Simulation summary

Crystal  Space group  Method  Remark  E_mix (ref. RbLiCdS2 and RbLiCdSe2, both I-4m2) [meV/atom]
Rb2Li2Cd2Se3S  C2  optB88-vdW  doubtful: it includes the strain energy of another functional's geometry  2.827